Calculated properties

We ran DFT-r2SCAN on Cd2PbS2Se in #36 and found that its lowest ω_opt(Γ) (< 0 if imaginary) is 36.24 cm^-1. When Sn3Ge8Pb in P3m1 (-1.5% biaxial strain in the (11-20) plane) is calculated with MACE-MPA-0 (machine-learned potential), the lowest ω_opt(Γ) (< 0 if imaginary) is 27.40 cm^-1. When Br2Se2Zr in #12 (-3.6% biaxial strain parallel to (001)) is calculated with r2SCAN+D3(BJ), the lowest ω_opt(Γ) (< 0 if imaginary) is 63.90 cm^-1. We ran DFT-HSE06 on TiZn4Zr in #216 and found that its lowest ω_opt(Γ) (< 0 if imaginary) is 106.7 cm^-1. We ran DFT-PBEsol on lithium uranate in #139 and found that its lowest ω_opt(Γ) (< 0 if imaginary) is -223.8 cm^-1, its average high-frequency dielectric constant is 4.151, its polarization-averaged long-wavelength refractive index is 2.037 and its birefringence Δn (ne − no) is -0.293. When GaMnSi in #139 (-2% biaxial strain parallel to (001)) is calculated with DFT-r2SCAN, the lowest ω_opt(Γ) (< 0 if imaginary) is 94.46 cm^-1. When GaN4Sc3 in #65 (-1.5% biaxial strain parallel to (010), zero out-of-plane strain) is calculated with DFT-PBEsol, the lowest ω_opt(Γ) (< 0 if imaginary) is 98.61 cm^-1. We ran DFT-PBEsol on Mg2O7SrTi2 in #44 (-3% [100] uniaxial strain) and found that its lowest ω_opt(Γ) (< 0 if imaginary) is 102.6 cm^-1, its average high-frequency dielectric constant is 4.922 and its polarization-averaged long-wavelength refractive index is 2.219. We ran optB88-vdW on CaGe2Ru2 in #139 and found that its lowest ω_opt(Γ) (< 0 if imaginary) is 113.3 cm^-1. When CdS3Zn2 in #156 (P = 1.5 GPa) is calculated with PBEsol+D3(BJ), the lowest ω_opt(Γ) (< 0 if imaginary) is 37.44 cm^-1. We ran DFT-r2SCAN on AlCuMg in #74 (P = 5 GPa) and found that its lowest ω_opt(Γ) (< 0 if imaginary) is 113.1 cm^-1. When Ba3Cd3SbAs2H3 in R3 is calculated with DFT-r2SCAN, the lowest ω_opt(Γ) (< 0 if imaginary) is 57.40 cm^-1, the average high-frequency dielectric constant is 9.607 and the polarization-averaged long-wavelength refractive index is 3.100. We ran DFT-HSE06 on AuCuSi2Y in #119 and found that its lowest ω_opt(Γ) (< 0 if imaginary) is 96.92 cm^-1. When Mo4Ru3Al in P4/mmm is calculated with PET-OMAD-S (machine-learned potential), the lowest ω_opt(Γ) (< 0 if imaginary) is 72.29 cm^-1. We ran DFT-PBEsol on Cu2GaInSe4 in #121 and found that its lowest ω_opt(Γ) (< 0 if imaginary) is 54.59 cm^-1. We ran EAM (force field) on Co2PdPt5 in #139 (+2.4% [001] uniaxial strain) and found that its lowest ω_opt(Γ) (< 0 if imaginary) is 61.51 cm^-1. We ran DFT-r2SCAN on rock-salt indium monotelluride (+1.2% biaxial strain parallel to (111)) and found that its lowest ω_opt(Γ) (< 0 if imaginary) is 76.95 cm^-1. We ran DFT-PBEsol on Al2NbNi in #123 and found that its lowest ω_opt(Γ) (< 0 if imaginary) is 135.0 cm^-1, its ρab (phonon-limited, 300 K) is 15.84 μΩ cm, its 300 K lattice-scattering resistivity along c is 15.26 μΩ cm, its dimensionless electron–phonon coupling λel-ph is 0.272 and its electronic mean free path at T = 300 K is 7.688 nm. We ran PET-MAD-S 1.6 (machine-learned potential) on As2Bi3La6Sb in #12 and found that its lowest ω_opt(Γ) (< 0 if imaginary) is 46.08 cm^-1. When antimony trifluoride in #40 (P = 2 GPa) is calculated with PET-OMAD-S+D3(BJ) (machine-learned potential) (remark: doubtful: it relaxed to a cell whose proportions differ from the given one's by over 8%), the lowest ω_opt(Γ) (< 0 if imaginary) is 63.74 cm^-1. We ran DFT-r2SCAN on CaZn2Ga2N4 in Cm and found that its lowest ω_opt(Γ) (< 0 if imaginary) is 96.94 cm^-1, its average high-frequency dielectric constant is 6.233 and its polarization-averaged long-wavelength refractive index is 2.497. We ran DFT-HSE06 on Fe2P-type GePd2 and found that its lowest ω_opt(Γ) (< 0 if imaginary) is 56.12 cm^-1. We ran MACE-MPA-0 (machine-learned potential) on CoSiZn in #11 and found that its lowest ω_opt(Γ) (< 0 if imaginary) is 97.86 cm^-1. When Ga4O7Sr in #15 is calculated with MACE-MPA-0+D3(BJ) (machine-learned potential), the lowest ω_opt(Γ) (< 0 if imaginary) is 67.83 cm^-1.